First-principles data

| formula | case | theory | remark | result |
|---|---|---|---|---|
| the reaction CH3CH(CH3)CH3* → CH3CH(CH2)CH3* + H* on Al/Cu-terminated θ-CuAl2(101) | - | optB88-vdW//rev-vdW-DF2 | the same calculation in rev-vdW-DF2 missed its lab check | forward activation barrier from the adsorbed reactant 1.69 eV; transition-state level on the energy profile, with the gas-phase reactant as zero 1.27 eV |
| Al(CH3)2Cl* ⟶ Al(CH3)Cl* + CH3* on Al/Ni-terminated NiAl(110) with a CH2CHCH2 areal density of 3.2 per nm² | supercell area of 0.94 nm² | rev-vdW-DF2 | this method missed its lab check on clean surfaces' barriers; the barrier may be too high, as the path starts above the reactants' lowest state; the saddle has no imaginary mode on a rigid slab | forward activation barrier from the adsorbed reactant 0.66 eV; transition-state level on the energy profile, with the gas-phase reactant as zero -0.46 eV; transition-state destabilization relative to the clean surface, both energies referenced to the gas (positive = less stable) 0.43 eV |
| elementary step *CHOH → *HCO + *H on tetragonal-phase MoSi2(110) with mixed Mo/Si termination | - | optB88-vdW//rev-vdW-DF2 | the same calculation in rev-vdW-DF2 missed its lab check | forward activation barrier from the adsorbed reactant 0.45 eV |
| reaction Ir(cod)(Cp)* → Ir(Cp)* + cod* on Ir(211) precovered with 1.6 (Cp) per nm² | 1.82 nm² cell, cod: 1,5-cyclooctadiene | RPBE//rev-vdW-DF2 | an adsorbate's ring lies on the surface, and has nearly left its metal; the barrier may be far too high, as the path may not begin at the reactant's lowest pose; the path may rise further; only an estimate, as no saddle converged; the reactant is unbound in this method, so this means little | forward activation barrier from the adsorbed reactant 1.95 eV |